Simulation summary

crystal  space group  case  functional  remark  result
Zr2CO  R-3m  -  r2SCAN  -  ΔH_f -2.00 eV/atom
YTeBr  Pmmn, no. 59  (001) in-plane biaxial strain of +2%, no out-of-plane cell relaxation  LDA  without LO-TO splitting  top zone-centre optical mode 198 cm-1
Mg2LaAg2  I4/mmm, no. 139  -  PBEsol  -  ΔH_f -0.23 eV/atom
Ag2HgSnS2Se2  Fmm2, no. 42  +1.2% (001) biaxial strain  PET-OMAD-S (machine-learned potential)  -  lowest zone-center optical phonon frequency (negative if imaginary) 21.02 cm-1
FrMnCl3  P63/mmc, no. 194  -  optB86b-vdW+U  not the ground state  largest single-site spin moment (m_max) 4.591 μB
PbGeSn2S3Se  Pm  -  PBEsol  -  transverse sound velocity v_t of the polycrystalline aggregate 1.801 km/s; Debye temperature from elastic constants 207.3 K
AgNi2Ga  P4/mmm  -  WC  -  average DOS within approximately ±0.4 eV of the Fermi level 0.546 states/eV per atom
LuAlCO  P63mc, no. 186  cell parameters taken from ScAlCO  HSE12s  -  calculated electronic band gap 2.23 eV